First-principles data

hexagonal gallium nitride, F on the N site next to Fe on the Ga site (F_N–Fe_Ga), charge +1, spin 2, about Cs symmetry, nucleus: Ga with 4 N at 1.92 to 1.96 Å, 3.21 Å from the atom with the most spin, mean of 2 alike by PBEsol on HSE06 geometries (remark: the isotropic part lacks core polarization) -> Fermi contact term for ⁶⁹Ga 15.9 MHz, Ga-69 dipolar hyperfine constant A_dip (A∥ = A_iso + 2A_dip) 1.46 MHz